First-principles data

Formula, Space group, System, Theory, Remark, Result
alpha-quartz GeO2, -, "Al_Ge–Y_Ge, in its lowest form at each charge", HSE06 hybrid DFT, not checked against measurements, "defect relaxation volume for q = 0 14.8 Å^3; strain derivative of the formation energy in charge state 0 under tensile biaxial strain in the (001) plane -119 meV/%; lowest slope of formation energy vs. tensile strain among defect orientations, uniaxial stress along [100], charge 0 -108 meV/%; strain sensitivity of the defect formation energy under [100] uniaxial tensile stress, signed maximum over orientations (q = 0) 20 meV/%"
m-HfO2, -, "In_Hf–In_Hf, in its lowest form at each charge", HSE06 hybrid DFT, not checked against measurements, "defect relaxation volume for q = 0 5.8 Å^3; strain derivative of the formation energy in charge state 0 under tensile biaxial strain in the (001) plane -105 meV/%; ∂E_form/∂ε for [100] uniaxial loading with free lateral relaxation, tensile strain positive, charge 0 -54 meV/%"
c-BN, -, "As_i, in the lowest form on its migration path", DFT (PBEsol), a rival form or path lies close; not checked against measurements, "V_rel (q = -1, EF = VBM) 23.8 Å^3; Ω_rel for q = -1 with EF at the conduction-band minimum 23.3 Å^3"
GaN, -, "Fe_Ga–v_N, in its lowest form at each charge", r2SCAN meta-GGA, not checked against measurements, "V_rel (q = +1, EF = VBM) -0.7 Å^3; Ω_rel for q = +1 with EF at the conduction-band minimum 5.0 Å^3; ∂E^f/∂ε_biax, (001) plane, tensile ε > 0, q = +1, EF = VBM -20 meV/%; strain sensitivity of the defect formation energy under [100] uniaxial tensile stress, signed minimum over orientations (q = +1, Fermi level at VBM) -9 meV/%; strain coefficient of the formation energy (tension positive) for uniaxial loading along [100] with free lateral relaxation, most positive over orientations, charge +1, Fermi level at EV -2 meV/%"
bixbyite O3Y2, -, "vanadium dopant on an Y site, in its lowest form at each charge", DD-r2SCAN, not checked against measurements, defect relaxation volume for q = 0 -12.3 Å^3
AsGa, -, "Ga_As–Li_i, in its lowest form at each charge", HSE06 hybrid DFT, the spin is unsure, "V_rel (q = +1, EF = VBM) 16.2 Å^3; Ω_rel for q = +1 with EF at the conduction-band minimum 34.9 Å^3; lower bound over defect orientations of the formation energy change per unit tensile biaxial strain in the (001) plane, charge +1, Fermi level at VBM -101 meV/%; (dE_f/dε_∥)_max over orientations, (001) biaxial strain, tension positive, q = +1, EF = E_VBM -75 meV/%; strain sensitivity of the defect formation energy under [110] uniaxial tensile stress, signed minimum over orientations (q = +1, Fermi level at VBM) -70 meV/%; strain coefficient of the formation energy (tension positive) for uniaxial loading along [110] with free lateral relaxation, most positive over orientations, charge +1, Fermi level at EV -3 meV/%"
orthorhombic N2OSi2, Cmc2_1, "Ni_i, in the lowest form on its migration path", DFT (PBEsol), a rival form or path lies close; not checked against measurements, "V_rel (q = +1, EF = VBM) -5.3 Å^3; Ω_rel for q = +1 with EF at the conduction-band minimum 5.1 Å^3"
corundum (Al2O3), -, "Mg_Al–Cu_i, in its lowest form at each charge", HSE06 hybrid DFT, not checked against measurements, "V_rel (q = +1, EF = VBM) 13.7 Å^3; Ω_rel for q = +1 with EF at the conduction-band minimum 21.9 Å^3"
Si, -, "Sb_Si–Si_i, in its lowest form at each charge", DD-r2SCAN, -, "defect relaxation volume for q = 0 24.5 Å^3; min. slope of formation energy vs. (001) biaxial tensile strain across orientational variants of the defect, charge 0 -307 meV/%; largest (most positive or least negative) strain derivative of the formation energy among defect orientations, (001) biaxial tension, q = 0 41 meV/%; lowest slope of formation energy vs. tensile strain among defect orientations, uniaxial stress along [110], charge 0 -187 meV/%; strain sensitivity of the defect formation energy under [110] uniaxial tensile stress, signed maximum over orientations (q = 0) 25 meV/%"
hexagonal C2SiTi3, P6_3/mmc, "one H atom captured by the Ti monovacancy, the lowest of the inequivalent Ti sites, H next to 3 Ti, one Si atom moved from its own site to a site of Ti", r2SCAN meta-GGA, "rough, from a coarse k-mesh", relaxation volume ΔV_rel -1.7 Å^3
beta-Ga2O3, C2/m, "Fe on Ga's site next to Li on Ga's site, in its lowest form at each charge", HSE06 hybrid DFT, not checked against measurements, "V_rel (q = -1, EF = VBM) 0.2 Å^3; Ω_rel for q = -1 with EF at the conduction-band minimum -7.2 Å^3"
cubic In2O3, -, "Ga_In–v_In, in its lowest form at each charge", DD-r2SCAN, not checked against measurements, "V_rel (q = -3, EF = VBM) 1.0 Å^3; Ω_rel for q = -3 with EF at the conduction-band minimum -16.1 Å^3; lower bound over defect orientations of the formation energy change per unit tensile biaxial strain in the (001) plane, charge -3, Fermi level at VBM -29 meV/%; (dE_f/dε_∥)_max over orientations, (001) biaxial strain, tension positive, q = -3, EF = E_VBM -2 meV/%; strain sensitivity of the defect formation energy under [110] uniaxial tensile stress, signed minimum over orientations (q = -3, Fermi level at VBM) -52 meV/%; strain coefficient of the formation energy (tension positive) for uniaxial loading along [110] with free lateral relaxation, most positive over orientations, charge -3, Fermi level at EV 32 meV/%"
alpha-quartz O2Si, -, "Ga_Si–Mg_Si, in its lowest form at each charge", HSE06 hybrid DFT, not checked against measurements, defect relaxation volume for q = 0 7.7 Å^3
TeZn, -, "Ge_Zn, in its lowest form at each charge", HSE06 hybrid DFT, not checked against measurements, "defect relaxation volume for q = 0 17.4 Å^3; strain derivative of the formation energy in charge state 0 under tensile biaxial strain in the (001) plane -48 meV/%; ∂E_form/∂ε for [110] uniaxial loading with free lateral relaxation, tensile strain positive, charge 0 -23 meV/%"
C, Fd-3m, "Be on C's site next to Mg on C's site, in its lowest form at each charge", HSE06 hybrid DFT, -, "V_rel (q = -1, EF = VBM) 10.7 Å^3; Ω_rel for q = -1 with EF at the conduction-band minimum 9.8 Å^3; lower bound over defect orientations of the formation energy change per unit tensile biaxial strain in the (001) plane, charge -1, Fermi level at VBM -601 meV/%; (dE_f/dε_∥)_max over orientations, (001) biaxial strain, tension positive, q = -1, EF = E_VBM -527 meV/%; strain sensitivity of the defect formation energy under [110] uniaxial tensile stress, signed minimum over orientations (q = -1, Fermi level at VBM) -386 meV/%; strain coefficient of the formation energy (tension positive) for uniaxial loading along [110] with free lateral relaxation, most positive over orientations, charge -1, Fermi level at EV -209 meV/%"
4H-CSi, P6_3mc, "Sc dopant on a Si site next to a vanadium dopant on a Si site, in its lowest form at each charge", r2SCAN meta-GGA, not checked against measurements, "V_rel (q = -1, EF = VBM) 13.5 Å^3; Ω_rel for q = -1 with EF at the conduction-band minimum 13.2 Å^3; ∂E^f/∂ε_biax, (001) plane, tensile ε > 0, q = -1, EF = VBM -365 meV/%; strain sensitivity of the defect formation energy under [100] uniaxial tensile stress, signed minimum over orientations (q = -1, Fermi level at VBM) -166 meV/%; strain coefficient of the formation energy (tension positive) for uniaxial loading along [100] with free lateral relaxation, most positive over orientations, charge -1, Fermi level at EV -115 meV/%"
zinc-blende ZnSe, F-43m, "Cl on Se's site next to In on Zn's site, in its lowest form at each charge", DD-r2SCAN, not checked against measurements, "defect relaxation volume for q = 0 11.4 Å^3; min. slope of formation energy vs. (001) biaxial tensile strain across orientational variants of the defect, charge 0 -80 meV/%; largest (most positive or least negative) strain derivative of the formation energy among defect orientations, (001) biaxial tension, q = 0 42 meV/%; lowest slope of formation energy vs. tensile strain among defect orientations, uniaxial stress along [110], charge 0 -46 meV/%; strain sensitivity of the defect formation energy under [110] uniaxial tensile stress, signed maximum over orientations (q = 0) 59 meV/%"
zinc-blende GaP, F-43m, "Mg on Ga's site next to O on P's site, in its lowest form at each charge", r2SCAN meta-GGA, not checked against measurements, "defect relaxation volume for q = 0 -12.8 Å^3; strain derivative of the formation energy in charge state 0 under tensile biaxial strain in the (001) plane 80 meV/%; lowest slope of formation energy vs. tensile strain among defect orientations, uniaxial stress along [110], charge 0 34 meV/%; strain sensitivity of the defect formation energy under [110] uniaxial tensile stress, signed maximum over orientations (q = 0) 45 meV/%"
monoclinic O2Zr, -, "C_O–Mg_Zr, in its lowest form at each charge", r2SCAN meta-GGA, not checked against measurements, defect relaxation volume for q = 0 2.8 Å^3
tetragonal HfO4Si, I4_1/amd, "La_Hf–H_i, in its lowest form at each charge", HSEsol, not checked against measurements, "defect relaxation volume for q = 0 18.4 Å^3; strain derivative of the formation energy in charge state 0 under tensile biaxial strain in the (001) plane -415 meV/%; lowest slope of formation energy vs. tensile strain among defect orientations, uniaxial stress along [100], charge 0 -231 meV/%; strain sensitivity of the defect formation energy under [100] uniaxial tensile stress, signed maximum over orientations (q = 0) -161 meV/%"
Co, Fm-3m, Y on Co's site, DFT (PBEsol), the same calculation in RPBE missed its lab check, "relaxation volume ΔV_rel 12.4 Å^3; slope of the defect formation energy versus biaxial strain in the (111) plane (tensile positive) -269 meV/%; strain coefficient of the formation energy for uniaxial stress along [100], tension positive -50 meV/%"
CdTe, -, "F_Te, in its lowest form at each charge", DD-r2SCAN, not checked against measurements, "V_rel (q = -1, EF = VBM) -36.5 Å^3; Ω_rel for q = -1 with EF at the conduction-band minimum -49.8 Å^3; lower bound over defect orientations of the formation energy change per unit tensile biaxial strain in the (001) plane, charge -1, Fermi level at VBM 30 meV/%; (dE_f/dε_∥)_max over orientations, (001) biaxial strain, tension positive, q = -1, EF = E_VBM 129 meV/%; strain sensitivity of the defect formation energy under [110] uniaxial tensile stress, signed minimum over orientations (q = -1, Fermi level at VBM) 15 meV/%; strain coefficient of the formation energy (tension positive) for uniaxial loading along [110] with free lateral relaxation, most positive over orientations, charge -1, Fermi level at EV 73 meV/%"
tetragonal O4SiZr, I4_1/amd, "Y_Zr–H_i, in its lowest form at each charge", HSE06 hybrid DFT, not checked against measurements, "defect relaxation volume for q = 0 10.0 Å^3; strain derivative of the formation energy in charge state 0 under tensile biaxial strain in the (001) plane -204 meV/%; lowest slope of formation energy vs. tensile strain among defect orientations, uniaxial stress along [100], charge 0 -131 meV/%; strain sensitivity of the defect formation energy under [100] uniaxial tensile stress, signed maximum over orientations (q = 0) -64 meV/%"
trigonal NNb2, P-31m, "interstitial C diffusion, at rest C takes a site of N and pushes that atom out, at the highest saddle for diffusion within the (001) plane, C next to 6 Nb", r2SCAN meta-GGA, "rough, from a coarse k-mesh", relaxation volume ΔV_rel 5.9 Å^3
cubic AsB, -, "As_B–As_B, in its lowest form at each charge", DD-r2SCAN, not checked against measurements, "V_rel (q = +1, EF = VBM) 34.0 Å^3; Ω_rel for q = +1 with EF at the conduction-band minimum 33.0 Å^3; lower bound over defect orientations of the formation energy change per unit tensile biaxial strain in the (001) plane, charge +1, Fermi level at VBM -531 meV/%; (dE_f/dε_∥)_max over orientations, (001) biaxial strain, tension positive, q = +1, EF = E_VBM -358 meV/%; strain sensitivity of the defect formation energy under [110] uniaxial tensile stress, signed minimum over orientations (q = +1, Fermi level at VBM) -261 meV/%; strain coefficient of the formation energy (tension positive) for uniaxial loading along [110] with free lateral relaxation, most positive over orientations, charge +1, Fermi level at EV -119 meV/%"
A-type La2O3, -, "Pt_i, in the lowest form on its migration path", r2SCAN meta-GGA, a rival form or path lies close; not checked against measurements, defect relaxation volume for q = 0 27.7 Å^3
Cu2O, Pn-3m, "N on O's site next to N on O's site, in its lowest form at each charge", DD-r2SCAN, the spin is unsure; not checked against measurements, "V_rel (q = +1, EF = VBM) -2.7 Å^3; Ω_rel for q = +1 with EF at the conduction-band minimum 0.6 Å^3"
AlN, -, "Hf_Al–Sc_Al, in its lowest form at each charge", DD-r2SCAN, not checked against measurements, "defect relaxation volume for q = 0 16.7 Å^3; strain derivative of the formation energy in charge state 0 under tensile biaxial strain in the (001) plane -385 meV/%; lowest slope of formation energy vs. tensile strain among defect orientations, uniaxial stress along [100], charge 0 -151 meV/%; strain sensitivity of the defect formation energy under [100] uniaxial tensile stress, signed maximum over orientations (q = 0) -118 meV/%"
cubic Ni3Si, Pm-3m, "one Ar atom captured by the Si monovacancy, Ar next to 12 Ni", r2SCAN meta-GGA, "rough, from a coarse k-mesh", relaxation volume ΔV_rel 11.5 Å^3
wurtzite BeO, P63mc, "vacancy of Be next to a vacancy of Be, in its lowest form at each charge", HSEsol, not checked against measurements, "V_rel (q = -2, EF = VBM) 6.3 Å^3; Ω_rel for q = -2 with EF at the conduction-band minimum -9.6 Å^3; ∂E^f/∂ε_biax, (001) plane, tensile ε > 0, q = -2, EF = VBM -236 meV/%; strain sensitivity of the defect formation energy under [100] uniaxial tensile stress, signed minimum over orientations (q = -2, Fermi level at VBM) -97 meV/%; strain coefficient of the formation energy (tension positive) for uniaxial loading along [100] with free lateral relaxation, most positive over orientations, charge -2, Fermi level at EV -80 meV/%"
Ag, -, "Mn_Ag–v_Ag, in the lowest form on its migration path", r2SCAN meta-GGA, a rival form or path lies close; the same calculation in PBEsol missed its lab check, relaxation volume ΔV_rel -6.8 Å^3
MgO, -, "Al_Mg–v_Mg, in its lowest form at each charge", r2SCAN meta-GGA, not checked against measurements, "V_rel (q = -1, EF = VBM) -2.4 Å^3; Ω_rel for q = -1 with EF at the conduction-band minimum -12.2 Å^3; lower bound over defect orientations of the formation energy change per unit tensile biaxial strain in the (001) plane, charge -1, Fermi level at VBM 30 meV/%; (dE_f/dε_∥)_max over orientations, (001) biaxial strain, tension positive, q = -1, EF = E_VBM 45 meV/%; strain sensitivity of the defect formation energy under [110] uniaxial tensile stress, signed minimum over orientations (q = -1, Fermi level at VBM) 7 meV/%; strain coefficient of the formation energy (tension positive) for uniaxial loading along [110] with free lateral relaxation, most positive over orientations, charge -1, Fermi level at EV 36 meV/%"